Calculations on tetragonal Ti5VMn4 (space group P4/mmm) with DFT-r2SCAN yield a g(EF) of 1.05 per eV per atom. With DFT-r2SCAN, we obtain for Zr3Cr8Al (space group P1) a g(EF) of 0.71 per eV per atom. Calculations on monoclinic Ti3Pt7 (space group C2/m) with DFT-r2SCAN yield a g(EF) of 0.42 per eV per atom. Calculations on monoclinic Sn8Sb4Te3 (space group C2/m) with r2SCAN+rVV10 yield a g(EF) of 0.46 per eV per atom. Calculations on Sr2Au5Sb3 (space group Ibam) with r2SCAN+rVV10 yield a g(EF) of 0.33 per eV per atom. With DFT-r2SCAN, we obtain for tetragonal CrPd4 (space group I4/m) a g(EF) of 1.00 per eV per atom. Calculations on hexagonal Sc4SnSiC2 (space group P-6m2) with DFT-r2SCAN yield a g(EF) of 0.20 per eV per atom. Calculations on orthorhombic Ni3Si2 (space group Fdd2) with DFT-r2SCAN yield a g(EF) of 0.29 per eV per atom. With DFT-r2SCAN, we obtain for ZrCo6Sn6 (space group P6/mmm) a g(EF) of 0.34 per eV per atom. Calculations on orthorhombic PdPt2AuO6 (space group Cmmm) with DFT-r2SCAN yield a g(EF) of 0.13 per eV per atom. Calculations on tetragonal SrScP (space group P4/nmm) with r2SCAN+rVV10 yield a g(EF) of 0.47 per eV per atom. With DFT-r2SCAN, we obtain for Sc4HfZr (space group C2/c) a g(EF) of 0.98 per eV per atom. With DFT-r2SCAN, we obtain for tetragonal Y3TiPt12 (space group P4/mmm) a g(EF) of 0.59 per eV per atom. With DFT-r2SCAN, we obtain for tetragonal Y4CuIn3 (space group P4/mmm) a g(EF) of 0.60 per eV per atom. Calculations on tetragonal Sr3Ag2 (space group P4/mbm) with DFT-r2SCAN yield a g(EF) of 0.78 per eV per atom. Calculations on Ti13Nb3 (space group Amm2) with DFT-r2SCAN yield a g(EF) of 1.20 per eV per atom. With DFT-r2SCAN, we obtain for Zr3TiZn2 (space group Cmmm) a g(EF) of 0.81 per eV per atom. Calculations on orthorhombic V2Rh3Ir3 (space group Pmmm) with DFT-r2SCAN yield a g(EF) of 0.45 per eV per atom. Calculations on CaAgSi (space group P-6m2) with DFT-r2SCAN yield a g(EF) of 0.15 per eV per atom. Calculations on Ca2Au7Ga (space group P-4m2) with DFT-r2SCAN yield a g(EF) of 0.28 per eV per atom. Calculations on Nb4Cr2Si5 (space group Ibam) with DFT-r2SCAN yield a g(EF) of 0.56 per eV per atom. With r2SCAN+rVV10, we obtain for monoclinic BaLa5P6 (space group C2/m) a g(EF) of 0.65 per eV per atom. Calculations on tetragonal Na4Pb (space group I4/m) with DFT-r2SCAN yield a g(EF) of 0.22 per eV per atom. Calculations on Mg3TiAu12 (space group P4/mmm) with DFT-r2SCAN yield a g(EF) of 0.45 per eV per atom. Calculations on hexagonal YbCuPb (space group P63/mmc) with DFT-r2SCAN yield a g(EF) of 0.80 per eV per atom. With DFT-r2SCAN, we obtain for monoclinic Sr2LaNi4Ga2 (space group C2/m) a g(EF) of 0.59 per eV per atom. With DFT-r2SCAN, we obtain for tetragonal SrPdAgSb2 (space group P4/nmm) a g(EF) of 0.33 per eV per atom. Calculations on tetragonal Ag4SeF3 (space group I4/mmm) with DFT-r2SCAN yield a g(EF) of 0.50 per eV per atom. Calculations on tetragonal MnNi12Ga3 (space group P4/mmm) with DFT-r2SCAN yield a g(EF) of 0.54 per eV per atom. With DFT-r2SCAN, we obtain for rhombohedral SrNi2Cu (space group R-3m) a g(EF) of 0.73 per eV per atom. Calculations on tetragonal ScPd2Cu (space group P4/mmm) with DFT-r2SCAN yield a g(EF) of 0.25 per eV per atom. With DFT-r2SCAN, we obtain for cubic Pt6CuSn (space group Fm-3m) a g(EF) of 0.84 per eV per atom.